| Formula | System | Method | Remark | Segregation energy relative to the equivalent site in bulk TiSi2 (negative if bound), most stable site [eV] |
|---|---|---|---|---|
| Ag occupying Si sites at the (011) twin plane in C54 TiSi2 | solute coverage 0.88 nm⁻², axes a < b < c | RPBE | not checked against measurements | -0.33 |